HSE06@PBE run on ordered Cd0.75Hg0.25S (space group P3m1, No. 156), neutral antisite Hg on the Cd sublattice (Hg_Cd) (site 3 of 3), 32-site supercell finished: calculated largest gap near E_F = 1.440 eV, calculated electronic gap between occupied and empty levels = 1.440 eV
r2SCAN+rVV10 run on In4AlSb5 (space group Cm), Si substituting for In (site 1 of 4), 1 in 12 finished: calculated largest gap near E_F = 0.246 eV, calculated electronic gap between occupied and empty levels = 0.000 eV
DFT (PBE) run on zinc telluride finished: formation energy from the elements = -0.5 eV/atom [measured: formation enthalpy = -117.57 kJ/mol]
r2SCAN+rVV10 run on antimony telluride (space group R-3m, No. 166), isolated sheet, 2-layer stack finished: calculated direct band gap = 0.511 eV
DFT (PBE) run on Ga4P2AsSb (space group R3m), (11-20) surface, 10.2 Å film finished: VBM depth below vacuum = 4.8 eV
LAK run on Hg2Zn3S5 (space group Cm), neutral S vacancy (site 4 of 5), 30-atom cell, from the pure elements (remark: doubtful: it includes the strain energy of another functional's geometry) finished: formation energy E_f = 1.7 eV
DFT (r2SCAN) run on Co3 Ni1 Si8 (space group Pm-3m, No. 221), substitutional As impurity at the Si site (As_Si), 1 of 16 replaced finished: substitutional energy = 0.8 eV
PET-OMat-S (machine-learned potential) run on Al1 B4 P5 (space group Cm, No. 8), neutral vacancy on the P sublattice (V_P) (site 4 of 5), 30-atom host supercell, chemical potentials taken from the elemental phases finished: formation energy E_f = 5.1 eV
DFT (PBEsol) run on Al2 In4 P3 Sb3 (space group P3m1, No. 156), neutral vacancy on the P sublattice (V_P) (site 2 of 3), 36-site supercell finished: average outward relaxation of the first-neighbor shell around the defect = -0.340 Å, maximum change in position of a host atom = 0.674 Å
PBEsol+D3(BJ) run on (110) ordered Ge0.5Si0.5O2 surface (space group I41md, No. 109), 4.3 Å thick layer finished: calculated direct band gap = 3.164 eV
DFT (PBEsol) run on (110) Fe2 Pd1 Pt1 surface (space group Pmmm, No. 47), 8.7 Å thick layer finished: net magnetization = 1.7 μB per atom
rev-vdW-DF2 run on (110) fluorite-type Al2Cu surface, 6.1 Å thick layer (remark: doubtful: it includes the strain energy of another functional's geometry) finished: surface energy = 1.4 J/m^2